Simulation summary

Compound	Case	Functional	Result
surface reaction COH_ads → CO_ads + H_ads on single-crystal Ru(0001)	-	rev-vdW-DF2	O-H bond length in the transition state (breaking bond) 1.31 angstrom; TS imaginary mode frequency with a frozen slab (absolute value) 1563 cm^-1; net atomic Bader charges summed over the adsorbate in the transition state -0.53 e; zero-point energy correction to the forward activation energy -0.19 eV
surface reaction CHOH_ads → HCO_ads + H_ads on single-crystal Mo(321)	-	rev-vdW-DF2	O-H bond length in the transition state (breaking bond) 1.32 angstrom; TS imaginary mode frequency with a frozen slab (absolute value) 1433 cm^-1; net atomic Bader charges summed over the adsorbate in the transition state -1.07 e; zero-point energy correction to the forward activation energy -0.19 eV
loss of one H atom from adsorbed CH2OH to the Ni/Si-terminated NiSi(111) surface, leaving HCHO* and H*	-	rev-vdW-DF2	O-H bond length in the transition state (breaking bond) 1.30 angstrom; TS imaginary mode frequency with a frozen slab (absolute value) 1233 cm^-1; net atomic Bader charges summed over the adsorbate in the transition state -1.11 e; zero-point energy correction to the forward activation energy -0.19 eV
loss of one H atom from adsorbed CH3OH to the surface, forming CH3O* and H*, on Si-terminated Mo3Si(110)	-	rev-vdW-DF2	O-H bond length in the transition state (breaking bond) 1.35 angstrom; TS imaginary mode frequency with a frozen slab (absolute value) 1313 cm^-1; net atomic Bader charges summed over the adsorbate in the transition state -0.56 e; zero-point energy correction to the forward activation energy -0.22 eV
elementary step OH* → H* + O* over the silicon-terminated (10-11) facet of hexagonal MoSi2	-	rev-vdW-DF2	O-H bond length in the transition state (breaking bond) 1.44 angstrom; TS imaginary mode frequency with a frozen slab (absolute value) 1388 cm^-1; net atomic Bader charges summed over the adsorbate in the transition state -1.25 e; zero-point energy correction to the forward activation energy -0.20 eV
the reaction CH3OH* → CH3O* + H* on Si-terminated PtSi(011) (axes b < a < c)	-	rev-vdW-DF2	O-H bond length in the transition state (breaking bond) 1.27 angstrom; TS imaginary mode frequency with a frozen slab (absolute value) 1157 cm^-1; net atomic Bader charges summed over the adsorbate in the transition state -0.31 e; zero-point energy correction to the forward activation energy -0.17 eV
H transfer from H2O* to hfac* to form Hhfac* and OH* on the Ir(111) surface	Hhfac: hexafluoroacetylacetone (enol), hfac: hexafluoroacetylacetonate	rev-vdW-DF2	O-H bond length in the transition state (breaking bond) 1.79 angstrom; length of the forming O-H bond in the transition state 1.02 angstrom; TS imaginary mode frequency with a frozen slab (absolute value) 54 cm^-1; net atomic Bader charges summed over the adsorbate in the transition state -1.09 e; zero-point energy correction to the forward activation energy -0.01 eV
the reaction H2O* → OH* + H* on Rh(111)	-	rev-vdW-DF2	O-H bond length in the transition state (breaking bond) 1.53 angstrom; TS imaginary mode frequency with a frozen slab (absolute value) 895 cm^-1; net atomic Bader charges summed over the adsorbate in the transition state -0.29 e; zero-point energy correction to the forward activation energy -0.21 eV
loss of one H atom from adsorbed CH3C(CH)OH to the surface, forming CH3C(CH)O* and H*, on Al-terminated RuAl(100)	-	rev-vdW-DF2	O-H bond length in the transition state (breaking bond) 1.22 angstrom; TS imaginary mode frequency with a frozen slab (absolute value) 1164 cm^-1; net atomic Bader charges summed over the adsorbate in the transition state -1.29 e; zero-point energy correction to the forward activation energy -0.16 eV
the reaction HCOOH* + O* → HCOO* + OH* on W(110)	-	rev-vdW-DF2	O-H bond length in the transition state (breaking bond) 1.29 angstrom; length of the forming H-O bond in the transition state 1.18 angstrom; TS imaginary mode frequency with a frozen slab (absolute value) 1026 cm^-1; net atomic Bader charges summed over the adsorbate in the transition state -2.02 e; zero-point energy correction to the forward activation energy -0.12 eV